First-principles data

Task: estimate the r²SCAN result for an ordered alloy with carbon at a site fraction x = 1/8 on the silicon sublattice of elemental silicon in Fd3̄m (neutral Si7C cell of symmetry P-43m, in tension along [111], other stresses relaxed).
Answer: lateral strain normal to both the tensile axis and [11̄0] at 1% elongation -0.2 %, lateral strain normal to both the tensile axis and [11̄0] at 2.5% elongation -0.4 %, lateral strain normal to both the tensile axis and [11̄0] at 5% elongation -0.7 %, lateral strain normal to both the tensile axis and [11̄0] at 7.5% elongation -1.0 %, lateral strain normal to both the tensile axis and [11̄0] at 10% elongation -1.3 % and lateral strain normal to both the tensile axis and [11̄0] at 11.8% elongation -1.4 %

Task: estimate the r²SCAN result for MoSi2 in I4/mmm (C11b structure, in tension along [100], other stresses relaxed).
Answer: lateral strain normal to both the tensile axis and [010] at 1% elongation -0.1 %, lateral strain normal to both the tensile axis and [010] at 2.5% elongation -0.3 %, lateral strain normal to both the tensile axis and [010] at 5% elongation -0.6 %, lateral strain normal to both the tensile axis and [010] at 7.5% elongation -0.9 %, lateral strain normal to both the tensile axis and [010] at 10% elongation -1.1 % and lateral strain normal to both the tensile axis and [010] at 12.5% elongation -1.4 %

Task: estimate the r²SCAN result for gallium monoarsenide in F4̄3m (in tension along [221], other stresses relaxed).
Answer: transverse strain ε_[11̄0] under an applied tensile strain of 1% -0.1 %, transverse strain ε_[11̄0] under an applied tensile strain of 2.5% -0.2 %, transverse strain ε_[11̄0] under an applied tensile strain of 5% -0.3 %, transverse strain ε_[11̄0] under an applied tensile strain of 7.5% -0.3 %, transverse strain ε_[11̄0] under an applied tensile strain of 10% -0.4 % and transverse strain ε_[11̄0] under an applied tensile strain of 12.5% -0.3 %

Q: What does r²SCAN give for copper in Fm3̄m (in tension along [210], other stresses relaxed)?
A: The transverse strain ε_[001] under an applied tensile strain of 1% is -0.6 %, the transverse strain ε_[001] under an applied tensile strain of 2.5% is -1.6 %, the transverse strain ε_[001] under an applied tensile strain of 5% is -3.7 %, the transverse strain ε_[001] under an applied tensile strain of 6.2% is -5.0 %, the transverse strain ε_[001] under an applied tensile strain of 7.5% is -6.6 % and the transverse strain ε_[001] under an applied tensile strain of 8.8% is -8.3 %.

Q: What does r²SCAN give for an ordered alloy with scandium at a site fraction x = 1/2 on the gallium sublattice of gallium mononitride in P6₃mc (wurtzite structure, neutral GaScN2 cell of symmetry P3m1, Sc fills whole (0001) planes, in tension along [0001], other stresses relaxed)?
A: The lateral strain normal to both the tensile axis and [21̄1̄0] at 15% elongation is -3.1 %, the lateral strain normal to both the tensile axis and [21̄1̄0] at 17.5% elongation is -3.2 %, the lateral strain normal to both the tensile axis and [21̄1̄0] at 18.9% elongation is -3.2 %, the lateral strain normal to both the tensile axis and [21̄1̄0] at 20% elongation is -3.2 %, the lateral strain normal to both the tensile axis and [21̄1̄0] at 21.2% elongation is -3.2 % and the lateral strain normal to both the tensile axis and [21̄1̄0] at 22.5% elongation is -3.1 %.

Q: What does r²SCAN give for Ru in Fm-3m (in tension along [111], other stresses relaxed)?
A: The lateral strain normal to both the tensile axis and [11̄0] at 1% elongation is -0.2 % and the lateral strain normal to both the tensile axis and [11̄0] at 2.5% elongation is -0.4 %.

Task: estimate the r²SCAN result for an ordered alloy with Pb on 1 of 16 Ge sites in Ge in Fd-3m (neutral Ge15Pb cell of symmetry F-43m, in tension along [111], other stresses relaxed).
Answer: transverse strain ε_[11̄0] under an applied tensile strain of 15% -1.6 %, transverse strain ε_[11̄0] under an applied tensile strain of 16.5% -1.7 %, transverse strain ε_[11̄0] under an applied tensile strain of 17.5% -1.9 %, transverse strain ε_[11̄0] under an applied tensile strain of 18.8% -2.0 % and transverse strain ε_[11̄0] under an applied tensile strain of 20% -2.3 %

Q: What does r²SCAN give for cobalt disilicide in Fm3̄m (fluorite-type structure, in tension along [210], other stresses relaxed)?
A: The transverse strain ε_[001] under an applied tensile strain of 1% is -0.5 %, the transverse strain ε_[001] under an applied tensile strain of 2.5% is -1.1 %, the transverse strain ε_[001] under an applied tensile strain of 5% is -2.1 %, the transverse strain ε_[001] under an applied tensile strain of 7.5% is -3.0 % and the transverse strain ε_[001] under an applied tensile strain of 10% is -3.8 %.

Task: estimate the r²SCAN result for molybdenum in Im3̄m (in tension along [100], other stresses relaxed).
Answer: lateral strain normal to both the tensile axis and [010] at 15% elongation -4.2 %

Task: estimate the r²SCAN result for wolfram in Im3̄m (under a constant hydrostatic pressure of 4 GPa, in tension along [111], other stresses relaxed, stress and strain counted from the hydrostatic state).
Answer: transverse strain ε_[11̄0] under an applied tensile strain of 1% -0.3 %, transverse strain ε_[11̄0] under an applied tensile strain of 2.5% -0.7 %, transverse strain ε_[11̄0] under an applied tensile strain of 5% -1.5 %, transverse strain ε_[11̄0] under an applied tensile strain of 7.5% -2.1 %, transverse strain ε_[11̄0] under an applied tensile strain of 10% -2.8 % and transverse strain ε_[11̄0] under an applied tensile strain of 12.5% -3.4 %

Task: estimate the r²SCAN result for zinc monoxide in P6₃mc (wurtzite structure, in tension along [2-1-10], other stresses relaxed).
Answer: transverse strain ε_[0001] under an applied tensile strain of 15% -5.5 %, transverse strain ε_[0001] under an applied tensile strain of 17.5% -6.8 %, transverse strain ε_[0001] under an applied tensile strain of 18.8% -7.7 % and transverse strain ε_[0001] under an applied tensile strain of 20% -9.0 %

Task: estimate the r²SCAN result for metallic rhodium in Fm3̄m (under a constant hydrostatic tension of 2 GPa, in tension along [111], other stresses relaxed, stress and strain counted from the hydrostatic state) (remark: run without spin, though a magnetic state lies lower at the highest stress).
Answer: lateral strain normal to both the tensile axis and [11̄0] at 1% elongation -0.2 %, lateral strain normal to both the tensile axis and [11̄0] at 2.5% elongation -0.5 %, lateral strain normal to both the tensile axis and [11̄0] at 5% elongation -0.9 % and lateral strain normal to both the tensile axis and [11̄0] at 7.5% elongation -1.3 %